First-principles data

DFT (r2SCAN) predicts that Be-doped Σ3 (111)[1-10] symmetric tilt grain boundary of fcc Cu (substituting for Cu 2.1 Å from the boundary plane, one solute atom per 0.66 nm²) (remark: this method missed its lab check) has an E_seg vs. substitutional solute in bulk Cu (E_seg < 0: segregation favored) of 0.01 eV.